Simulation summary

Within r²SCAN, TlIn(BO3)2 (space group R-3) is found to have an electron effective mass of 0.48 electron masses.

Within GGA-PBE, GaAlTeO6 (space group P312) is found to have an electron effective mass of 0.25 electron masses.

Within r²SCAN, K2BeZnP2 (space group Pmmn) is found to have an electron effective mass of 0.54 electron masses.

rhombohedral GeTe was studied in r2SCAN+rVV10, where its electron effective mass equals 0.17 electron masses.

Within r²SCAN, NbSeBr (space group P63mc) is found to have an electron effective mass of 0.67 electron masses.

cubic antiperovskite Ca3SbN was studied in r2SCAN, without spin-orbit coupling, where its electron effective mass equals 0.29 electron masses.

Within r2SCAN+rVV10, BiCuBr (space group R-3m) is found to have an electron effective mass of 0.06 electron masses.

Within r²SCAN, Li2Ge4O9 (space group Pca21) is found to have an electron effective mass of 0.43 electron masses.

Ba2InSbSe5 (space group Cmc21) was studied in r2SCAN+rVV10, where its electron effective mass equals 0.25 electron masses.

Cu2HfBr6 (space group R-3) was studied in r2SCAN+rVV10, where its electron effective mass equals 1.63 electron masses.

Within r2SCAN+D4, Y2GeI2 (space group R-3m) is found to have an electron effective mass of 0.40 electron masses.

Within r²SCAN, NaMnP (space group P4/nmm) is found to have an electron effective mass of 1.47 electron masses.

Within r2SCAN+U, Tl2NiMnO6 (space group P21/m) is found to have an electron effective mass of 0.32 electron masses.

Within r²SCAN, InPS4 (space group I-4) is found to have an electron effective mass of 0.50 electron masses.

Within r2SCAN+rVV10, K2AgPBr6 (space group Fm-3m) is found to have an electron effective mass of 0.26 electron masses.

Within r²SCAN, TlIn2Cl3 (space group Cmcm) is found to have an electron effective mass of 0.30 electron masses.

YAgS2 (space group I41md) was studied in r²SCAN, where its electron effective mass equals 0.29 electron masses.

Within r2SCAN+rVV10, rocksalt TlBr is found to have an electron effective mass of 0.33 electron masses. Measurements on TlBr (CsCl structure, Pm-3m) find an electron mass of 0.525 m_e (polaron mass, R point).

CaFeAgAs2 (space group P21/c) was studied in r²SCAN, where its electron effective mass equals 1.17 electron masses.

Within r²SCAN, GeSb2Te4 (space group R3m) is found to have an electron effective mass of 0.20 electron masses.

Within r2SCAN+rVV10, MgTeO4 (space group Cmmm) is found to have an electron effective mass of 0.33 electron masses.

Na2Sn2S3 (space group C2/m) was studied in r²SCAN, where its electron effective mass equals 1.14 electron masses.

Within r²SCAN, Li2CaO2 (space group P-3m1) is found to have an electron effective mass of 0.87 electron masses.

SnP2S6 (space group R3) was studied in r²SCAN, where its electron effective mass equals 0.58 electron masses.

Within r2SCAN+rVV10, B2SeS (space group P63mc) is found to have an electron effective mass of 0.44 electron masses.

GaTeCl (space group Pnnm) was studied in r2SCAN+D4, where its electron effective mass equals 0.47 electron masses.

Within r²SCAN, Ruddlesden–Popper Li2SrNb2O7 (space group I4/mmm) is found to have an electron effective mass of 0.47 electron masses.

beta-GaS was studied in r2SCAN+rVV10, where its electron effective mass equals 0.53 electron masses.

Within r²SCAN, In3PTe2 (space group R3m) is found to have an electron effective mass of 0.15 electron masses.

Within r²SCAN, Sn6SiO8 (space group F-43m) is found to have an electron effective mass of 0.50 electron masses.

Within r²SCAN, TlBa2TaO6 (space group Fm-3m) is found to have an electron effective mass of 0.36 electron masses.

Within r2SCAN+D4, TaMoSe3Br (space group P3m1) is found to have an electron effective mass of 0.77 electron masses.